| crystal | space group | system | functional | remark | result |
|---|---|---|---|---|---|
| 4-atom Re cluster on the bare AlN(10-10) surface | - | not reacted with the substrate | r2SCAN+rVV10 | this method missed its lab check | flat-lying to heaped or upright conversion energy 0.97 eV |
| InAs (F-43m) with Hg on 3.12% of the In sites (5.6×10²⁰ cm⁻³) | - | periodic array of neutral dopants, at the undoped r2SCAN+rVV10 lattice, no spin-orbit coupling | r²SCAN | not checked against measurements | valence-band shift ΔE_v relative to the undoped crystal, aligned at the host cores 0.100 eV; spectral weight P_Km(k) of the valence band edge state 95 %; Hg character of the VBM 3.3 %; conduction-band shift ΔE_c relative to the undoped crystal, aligned at the host cores 0.034 eV; conduction-band-edge spectral weight after doping 100 %; atom-projected weight of Hg at the conduction band edge E_C 1.3 % |
| amorphous oxide of Ga and Zn in the atomic ratio 1:1 | - | Ga atom (with a share of the trapped electrons; neighbours O at 1.87, 1.90 and 1.99 Å; nearest metal Ga at 2.46 Å; 4.18 Å from the defect) at interstitial H (charge -1; as a hydroxyl; nearest metals Zn at 2.4 Å, Zn at 2.5 Å, Ga at 2.6 Å, Ga at 2.8 Å and Zn at 3.0 Å) | LAK on r2SCAN geometries | such values missed their lab check; a learned potential made the glass; metals trap two of the electrons; includes a lasting rearrangement of the glass | ⁷¹Ga quadrupole coupling constant (C_Q) 21.8 MHz; asymmetry parameter of the nuclear quadrupole interaction 0.59 |
| a rearranged form of hydroxylated hexagonal La2O3(0001), with OH, after adsorbing 3.3 HCl per nm² | - | 1.20 nm² cell | r2SCAN+rVV10 | a rebuilt layer, which a real surface needn't reach; from a provisional projection | mean ICOHP per Cl-La bond, added Cl with 3 La neighbors -2.15 eV; mean ICOBI per Cl–La bond, added Cl with 3 La neighbours 0.33 |
| amorphous In-Ga-Zn oxide (In:Ga:Zn = 10:1:1) | - | 15 O atoms (those within 4 Å of the defect) at an O vacancy holding one H (charge -1; as H on metal; the missing O was bonded to 2 In and 1 Ga; nearest metals In at 1.6 Å, In at 2.1 Å, Ga at 2.4 Å, Zn at 3.6 Å and In at 3.9 Å) | r²SCAN | not checked against measurements; a learned potential made the glass; it may ionize in a larger cell; metals trap two of the electrons, and in HSE06 such forms are almost never as stable as charge +1; without the cell's charged background, about 0.2 eV higher per unit of positive charge | mean initial-state chemical shift in O 1s binding energy with respect to the same sites in the defect-free host -0.11 eV |
| α-cristobalite SiO2(101) with 4.9 single silanols per nm² | - | reaction O-SiHCl(OH)* + H2O → O-SiH(OH)2* + HCl (co-reactant's ligand exchange; following O-H* + SiHCl3 → O-SiHCl2* + HCl and then O-SiHCl2* + H2O → O-SiHCl(OH)* + HCl; the grafted Si is bonded to one O of the surface), 1.63 nm² cell | r2SCAN+rVV10 | not checked against measurements | ΔE_ads of the pre-reaction complex (negative when bound) -0.77 eV; overall reaction energy ΔE (isolated reactants → isolated products) 0.02 eV; reaction energy ΔE at the best site sampled, with reactants and products at infinite separation -0.22 eV; reaction energy ΔE from non-interacting reactants to adsorbed products, desorption not included -0.44 eV; desorption energy E_des of the gaseous product 0.46 eV |
| Pca2₁ ZrO2 with 18.8% Ho on cation sites, compensated by vacancies on 4.69% of O sites | - | stress-free, one Zr26Ho6O61 SQS, monodomain, 1 = long axis, 3 = polarization direction with fluorite as the nonpolar reference | r2SCAN+rVV10 | not checked against measurements; the polar phase is strongly distorted; a more distorted form of the stress-free polar phase is lower | piezoelectric strain constant d33 -0.8 pm/V; piezoelectric strain constant d31 5.2 pm/V; piezoelectric strain constant d32 -2.1 pm/V; piezoelectric strain constant d15 5.3 pm/V; piezoelectric strain constant d24 13.9 pm/V; effective piezoelectric coefficient d33,f of a clamped film along c -0.22 pm/V |
| Cu3Sn(001) surface | #59 | D0ₐ type, lattice setting b < c < a, 19.1 Å thick slab relaxed in a 1×1 surface cell, cleaved between planes spaced 1.51 Å, Sn-terminated on both faces, Cu atom 2.48 Å beneath the topmost atom | r²SCAN | - | outward displacement from the ideal bulk position 0.00 Å; magnitude of the lateral shift from the unrelaxed bulk position 0.05 Å; Bader charge -0.10 e; nearest-neighbor Cu-Cu distance 2.482 Å |
| amorphous oxide of In and Zn in the atomic ratio 1:2 | - | In atom (with a share of the trapped electrons; neighbours O at 2.13, 2.16, 2.16, 2.22 and 2.25 Å; nearest metal Zn at 2.88 Å; 2.53 Å from the defect) at interstitial H (charge -1; as a hydroxyl; nearest metals Zn at 2.4 Å, In at 2.5 Å, Zn at 2.6 Å, In at 2.7 Å and Zn at 2.7 Å) | HSE06 ΔSCF on r2SCAN geometries | not checked against measurements; a learned potential made the glass; it may ionize in a larger cell; metals trap two of the electrons, and in HSE06 such forms are almost never as stable as charge +1; without the cell's charged background, about 0.2 eV higher per unit of positive charge | In 3d chemical shift in binding energy, referenced to the average of all In sites in the defect-free film -0.32 eV |
| amorphous Ga-Zn oxide (Ga:Zn = 5:1) | - | O atom (bonded to 2 Ga and 1 Zn at 1.82 to 1.95 Å) (the higher in coupling of 2 such), defect-free, quenched sample 8 | HSE06 on r2SCAN geometries | such values missed their lab check; a learned potential made the glass | C_Q(¹⁷O) 5.64 MHz |
| hydroxylated monoclinic HfO2(001) surface with a bridging OH density of 7.6 nm⁻² | - | reaction O-H* + MgCp2 → O-Mg(C5H5)* + CpH (first ligand exchange), 1.06 nm² surface cell | HSE06-D3(BJ)//r2SCAN+rVV10 | not checked against measurements | adsorption energy of the reactant before it reacts (negative values mean binding) -1.40 eV; reaction energy ΔE, separated reactants → separated products -1.22 eV; overall reaction energy at the best site found, separated reactants to separated products -2.02 eV; product-complex energy relative to the separated reactants (products adsorbed, not yet desorbed) -1.83 eV; E_des of the gaseous product 0.61 eV |
| reaction intermediate for Si–O bond cleavage by HF2⁻ in the SiO2 cluster model Si(OSiH3)(OH)2-OSiH3 in aqueous solution | - | 1 further explicit water, etchant at 1 mol/L, associative path; at this point: adduct | ωB97M-V/SMD//B3LYP-D4 | - | Wiberg bond index of the Si–O bond to the leaving group 0.67; central Si atomic charge (IAO) 1.90 e; net atomic charge of the leaving O from IAO population analysis -1.02 e; Wiberg bond index of the newly formed Si–F bond 0.46 |